First-principles data

Formula, Space group, System, Functional, Remark, Result
amorphous In-Ga oxide (In:Ga = 1:5), -, interstitial H (charge -1; with two electrons trapped on metals), DFT-r2SCAN, "not checked against measurements; a learned potential made the glass; without the cell's charged background, about 0.2 eV higher per unit of positive charge; with the core hole its sign may differ; some sites include a lasting rearrangement of the glass; most sites are probably less stable than at charge +1", "initial-state O 1s binding-energy shift (averaged over the O other than a hydroxyl's within 4 Å of the defect, relative to the same atoms without it, mean over 8 sites) -0.10 eV; initial-state O 1s binding-energy shift (averaged over the O other than a hydroxyl's within 4 Å of the defect, relative to the same atoms without it, lowest of 8 sites) -0.30 eV; initial-state O 1s binding-energy shift (averaged over the O other than a hydroxyl's within 4 Å of the defect, relative to the same atoms without it, highest of 8 sites) 0.00 eV"
In-Zn-O in the amorphous phase (In:Zn at. ratio 5:1), -, "O atom (bonded to 4 In at 2.15 to 2.31 Å) (the higher in coupling of 2 such), non-defective cell, melt-quench realization 1", LAK on r2SCAN geometries, such values missed their lab check; a learned potential made the glass, quadrupole coupling C_Q of ¹⁷O 2.63 MHz
LuAl₃, Pm3̄m, "Luᵢ, one host Al atom pushed out of its lattice position", DFT-r2SCAN, another form may be the real one, relaxation volume (216-site supercell) 41.0 Å³; distance from the defect atom to the nearest Al atom 2.94 Å
electron-induced dipolar dissociation of gaseous RuOBr₄ into O⁻ and RuBr₄⁺, -, -, PBE0-D3(BJ)//ωB97X-D3(BJ), not checked against measurements, thermochemical threshold energy at 0 K 10.69 eV
gas-phase reaction SiCl3OCH(CH3)2 → CH3CHCH2 + SiCl3OH, -, -, ωB97M(2)//PBE0-D3(BJ), not checked against measurements, reaction enthalpy at 298 K 71.8 kJ/mol
wurtzite AlN alloyed with Lu at 50% of the cation sites, -, "zero pressure, one Al₂₄Lu₂₄N₄₈ SQS", r2SCAN+rVV10, -, static permittivity perpendicular to c (at fixed strain) 10.13; static permittivity along c (at fixed strain) 13.92
amorphous indium gallium zinc oxide with an atomic ratio of In:Ga:Zn = 1:3:6, -, "Zn atom (with a share of the trapped electrons; neighbours O at 1.94, 2.02 and 2.49 Å; nearest metal Zn at 2.49 Å; 4.71 Å from the defect) at an O vacancy holding one H (charge -1; as H on metal; the missing O was bonded to 1 In and 2 Zn; nearest metals Zn at 1.8 Å, In at 2.1 Å, Zn at 2.8 Å, Zn at 2.8 Å and Zn at 3.0 Å)", HSE06 on r2SCAN geometries, "such values missed their lab check; a learned potential made the glass; it may ionize in a larger cell; metals trap two of the electrons, and in HSE06 such forms are almost never as stable as charge +1", quadrupole coupling C_Q of ⁶⁷Zn 35.8 MHz; field-gradient asymmetry η 0.50
gas-phase dissociative ionization e⁻ + Si(OMe)2(OtBu) → Si(OMe)(OtBu) + OCH3⁺ (rearranged) + 2 e⁻, -, -, PBE0-D3(BJ)//ωB97X-D3(BJ), not checked against measurements, thermochemical threshold energy at 0 K 10.17 eV
monoclinic (P21/c) HfO2 with Gd on 3.12% of the cation sites and Nb on 3.12% of the cation sites, -, "stress-free, one quasi-random Hf30GdNbO64 cell", DFT-HSE06, not checked against measurements, shortest edge of the pseudocubic cell 5.135 Å; middle edge of the pseudocubic cell 5.181 Å; longest edge of the pseudocubic cell 5.310 Å
amorphous InGaZnO4, -, "H atom (neighbours Ga at 1.57 Å (which has 3 O); nearest O at 2.46 and 2.60 Å) at an O vacancy holding one H (charge 0; as H on metal; the missing O was bonded to 2 In and 1 Ga; nearest metals Ga at 2.1 Å, Ga at 2.3 Å, In at 2.5 Å, In at 2.7 Å and In at 3.4 Å)", HSE06 on r2SCAN geometries, a learned potential made the glass; it may ionize in a larger cell; this form is never the stable one in HSE06, net s spin on the atom (in its PAW sphere) 0.004 electrons
the aqueous cleavage of the Si-O bond of Si(OH)3-OGa(OH)2(H2O) (a cluster model of a silicate of Ga) by water (helped by H3PO4), -, "3 further explicit waters, etchant at 1 mol/L, associative path", ωB97M-V/SMD//B3LYP-D4, "this method missed its lab check; includes the metal's uptake of water; the metal may hold too few waters; forms with a further bridge, which can be much lower, were left out", electronic energy of the third intermediate relative to the separated reactants (adduct) -40.6 kJ/mol; electronic energy of the fourth transition state relative to the separated reactants (Si-O breaks) -28.7 kJ/mol; electronic energy of the product complex relative to the separated reactants -75.6 kJ/mol
boron-doped R3m InGaZnO₄ with a dopant concentration of 3.1×10²¹ cm⁻³ (25% of the indium sites), -, "Ga/Zn layer-ordered crystal, periodic neutral dopants on C_s sites, pristine r2SCAN cell, no SOC", HSE06 on r2SCAN geometries, not checked against measurements; the host is distorted throughout the cell, "dopant scattering potential for electrons (rms matrix element times cell volume, between states 1.12 Å⁻¹ apart and 2.69 eV from the band edge) 28 eV Å³"